Computed values

ωB97M-V//ωB97X-D3(BJ) run on the gas-phase ion-pair formation e⁻ + ScCl2(OMe) → ScCl(OMe)⁺ + Cl⁻ + e⁻ (remark: not checked against measurements) finished: thermochemical threshold Eth(0 K) = 8.00 eV
LAK on r2SCAN geometries run on underdense amorphous InGaZnO4 of density 4.75 g/cm³, O atom (bonded to 1 Ga and 3 Zn at 1.91 to 2.12 Å), pristine, quenched model 1 (remark: such values missed their lab check; a learned potential made the glass) finished: ¹⁷O quadrupole coupling C_Q (eQV_zz/h) = -2.31 MHz
r2SCAN+rVV10//rev-vdW-DF2 run on HCN adsorbate on the silicon-terminated (112) face of tetragonal-phase MoSi2 (remark: the same calculation in rev-vdW-DF2 missed its lab check; the surface itself rearranges) finished: adsorption energy E_ads (negative = bound) = -1.81 eV, reaction energy to form it from the gases CH4, NH3 and H2 = 1.77 eV
vdW-DF2 run on BEt3 adsorbed on bare Cu(111), coverage 1.14 per nm², intact (remark: the same calculation in r2SCAN+rVV10 missed its lab check) finished: adsorption energy (negative if bound) = -0.59 eV
PBEsol on r2SCAN geometries run on Al3Sc (space group Pm-3m), In on Al's site, rich limits set by the pure elements or spontaneous vacancies, ignoring other compounds (remark: not checked against measurements) finished: solution energy of In under Al-rich conditions, relative to bulk In = 0.39 eV, solution energy of In under Sc-rich conditions, relative to bulk In = -0.25 eV
r2SCAN+rVV10//rev-vdW-DF2 run on the reaction SiH2Cl* → SiH2* + Cl* on Ru(0001) (remark: not checked against measurements) finished: ΔE_rxn (species adsorbed separately) = -0.59 eV
binary-encounter-Bethe (BEB) theory on Hartree-Fock orbitals with an ωB97M-V threshold run on gaseous Ru(tBu-dad), name: (1,4-di-tert-butyl-1,4-diazabutadiene)ruthenium (remark: not checked against measurements; its ionization threshold is unsure; Hartree-Fock's electronic state may differ from DFT's; a ground state's spin is unsure) finished: total cross section for ionization by electron impact at 50 eV = 33.8 Å², total cross section for ionization by electron impact at 70 eV = 35.8 Å², total cross section for ionization by electron impact at 100 eV = 34.9 Å², total cross section for ionization by electron impact at 200 eV = 27.9 Å², total cross section for ionization by electron impact at 500 eV = 16.4 Å², total cross section for ionization by electron impact at 1000 eV = 9.97 Å²
ωB97M-V//ωB97X-D3(BJ) run on gas-phase dissociative electron attachment e⁻ + MoCpH2 → MoCpH⁻ + H (remark: not checked against measurements) finished: thermochemical threshold Eth(0 K) = 1.97 eV
r2SCAN-D4/SMD//B3LYP-D4 with 12 explicit outer waters run on addition of neutral H3PO4 to [MoO2(OH)2(H2O)] yielding [MoO2(H2PO4)(OH)(H2O)2] in aqueous medium, ligand, in any protonation state: phosphate (remark: not checked against measurements, and ωB97M-V/SMD's mean absolute error on binding constants is 1.8 log units) finished: log Keq at 25 °C = 0.9
r2SCAN on r2SCAN+rVV10 geometries run on Al2SiO5 glass, one N2 molecule, closest guest–host pair N···O at 2.40 Å, in one cell's bottleneck, bounded by a ring of 4 Al, 2 Si and 6 O and centred 1.57 Å from the nearest atom of the glass without the guest (remark: not checked against measurements; a learned potential made the glass; bonds of the glass change; a lower path may be missing) finished: Ea for permeation (highest transition state on the easiest route through the glass vs. the free gas) = 3.42 eV, migration energy Em (deepest site to the peak of the lowest-barrier path across the glass) = 3.02 eV
r2SCAN-D4/SMD//B3LYP-D4 run on aqueous cleavage of the B-O bond of [B(OH)3-OSiH3]⁻ (a cluster model of borosilicate glass) by water (helped by H3PO4), 3 additional explicit water molecules, 1 M etchant, dissociative pathway (remark: this method missed its lab check; the change with temperature is unreliable) finished: log10 of the Eyring rate constant per bond (s⁻¹) at 80 °C and 1 M etchant = 6.1, log10 of the Eyring rate constant per bond (s⁻¹) at 160 °C and 1 M etchant = 7.2
RPBE//rev-vdW-DF2 run on *CH3CCH → *CH3CC + *H on TaSi2(10-12) (Si-terminated) (remark: the surface itself rearranges) finished: intrinsic activation energy of the surface step, from the adsorbed reactant = 1.14 eV, transition-state energy relative to the gas-phase reactant = -0.52 eV
r2SCAN run on tantalum nitride (Ta4N3) (space group No. 139), tungsten diffusion by exchange with a vacancy, ordered alloy, substitutional on the Ta site, paired with a Ta vacancy (remark: not checked against measurements; a lower path may be missing; activation energies built on it missed their lab check) finished: barrier to migration parallel to the (001) plane = 4.09 eV, upper bound on the 3D migration barrier = 5.56 eV, highest saddle-point energy for solute jumps, relative to the most stable solute–vacancy pair = 3.68 eV
HSE06 run on C on Si's site with added H near the interface of SiO2 on the polar faces of 4H-SiC, 3.2 Å into the 4H-SiC from interface 1, the Si face, (0001), of 4H-SiC against SiO2 (remark: one site in one model; the passivant doesn't stay bonded at the defect) finished: spin-only total magnetic moment of the supercell, charge state +1 = 0.00 Bohr magnetons
HSE06 run on tetragonal stannous oxide, bromine replacing oxygen, each chemical potential set to the energy per atom of the pure element (remark: an unsure finite-size correction; not checked against measurements) finished: defect formation energy with EF halfway between the VBM and CBM = 4.25 eV, q minimizing the formation energy E_f(q) at EF = Eg/2 above the VBM = 1 e, defect formation energy ΔHD,q (q = +1, EF = EV) = 4.08 eV
r2SCAN on r2SCAN+rVV10 geometries run on bare (110)-oriented molybdenum surface, surface Mo atom (bonded to 10 Mo, and to N of the adsorbate; 0.1 Å above the adsorbate-free surface's top heavy atom; one of 2 alike) beside intact adsorbed NH2, surface coverage 0.89 nm⁻² finished: ground-state Bader charge of Mo = 0.27 e, Bader charge on core-ionised Mo, counting the hole's positive charge = -0.18 e
ωB97M-V/SMD//B3LYP-D4 with 12 explicit outer waters run on [Co(C2H4NO2)2(H2O)2] in aqueous solution, octahedral, quartet, ligand bound by 2 amine N and 2 carboxyl O; ligand, in any protonation state: glycinate finished: net IAO charge on the outer-sphere waters = -0.09 e
r2SCAN+rVV10 run on SiH3(NMe2) adsorbed on 4H-SiC(0001), with one H on each top Si atom, non-dissociative adsorption, θ = 1.02 nm⁻² finished: deformation energy of the surface = 0.00 eV, adsorbate preparation energy = 0.00 eV, interaction term of the adsorption energy, with adsorbate and surface in their deformed geometries = -0.33 eV, nonlocal dispersion contribution to the adsorption energy = -0.26 eV
r2SCAN+rVV10 run on CF4 adsorbed on Si(100)-(2×1) with one NH2 and one H per dimer, all NH2 on the same side of the row, non-dissociative adsorption, θ = 0.85 nm⁻² finished: net QTAIM charge of the adsorbate = -0.03 e, ΔE_vac on adsorption = 0.03 eV
transition-state theory on optB88-vdW//r2SCAN+rVV10 (no better than guessing on published processes) run on TiN(100) (bare) versus OH-terminated a-Al2O3 at 7.2 per nm², initial uptake of bis(tert-butylimido)bis(dimethylamido)molybdenum after the inhibitor butanal (100 Pa; a layer with a one-molecule gap in each cell wherever it stays), partial pressure of the precursor: 10 Pa (remark: r2SCAN+rVV10 missed its lab check on sticking probabilities; first steps on ideal surfaces, not a film's selectivity; one patch of a glass that a learned potential made; the limits are for a further step that takes 1 s or no time; the slab has a lower form; this approach missed its lab check on selectivity; uptake on Al2O3 is rough; uptake on TiN(100) is rough) finished: lower-bound estimate of the decadic logarithm of the uptake-rate ratio of TiN(100) to Al2O3 at 350 °C = -23.7, upper bound on log10(r_TiN(100)/r_Al2O3) at 350 °C = -21.3
rev-vdW-DF2//r2SCAN+rVV10 run on amorphous SiO2 with 4.1 OH per nm², reaction O-[C3H9Si]* + Hf(OtBu)4 → O-Hf(OtBu)3* + [C3H9Si]OtBu (Hf(OtBu)4 = tetrakis(tert-butoxo)hafnium) at a full inhibitor layer of (dimethylamino)trimethylsilane (bound by SiMe3(NMe2) + H* → SiC3H9* + C2H7N; 2.8 per nm²), less one molecule per cell,, 1.45 nm² cell (remark: not checked against measurements; one patch of a glass that a learned potential made; the slab has a lower form) finished: ΔETS (vs. separated reactants) = 2.37 eV, Ea from the adsorbed state = 3.19 eV, reaction energy from the separated reactants to the adsorbed products = 1.91 eV, E(separated products) − E(separated reactants) = 0.15 eV
PBEsol ΔSCF on HSE06 geometries run on HfO2 film on the In-terminated InAs(001) substrate, In atom (bonded to 4 As at 2.64 to 2.66 Å; 6.6 Å into the InAs from the interface) in a stack (remark: atoms' shifts narrowly missed their lab check; one small model of the interface) finished: In 3d BE shift (reference: mean peak position inside the InAs) = 0.02 eV, initial-state (IS) term of the In 3d core-level shift (CLS) with the mean line inside the InAs set to zero = 0.02 eV, In 3d final-state shift vs. the mean BE inside the InAs layer = 0.00 eV
r2SCAN+rVV10 run on Al0.83Sc0.17N:Ga (50 cat%), layered hexagonal structure with the layers fixed flat, unstressed, disorder represented by a single Ga24Al16Sc8N48 quasirandom cell finished: volume per cation = 21.87 Å3, axial ratio c/a = 1.318
r2SCAN run on Heusler Ga2LiRh (remark: not checked against measurements) finished: contribution of open sheets to the total Fermi surface area = 84 %, closed hole pocket share of the Fermi surface area = 16 %